First-principles data

a-SiO2 functionalized with OH at 4.1 groups/nm², C atom (in a molecule with no bond to the surface; bonded to 3 H and C; C-C 1.52 Å) of intact adsorbed (2,4-dimethylpentadienyl)(ethylcyclopentadienyl)ruthenium, areal coverage of 0.69 per square nanometer
functional: r2SCAN+rVV10
remark: one small patch, and a learned potential made the glass; the surface is metastable, as it has a lower form
d(C–H): 1.09 Å
height z (z = 0 at the top heavy atom of the adsorbate-free surface): 0.3 Å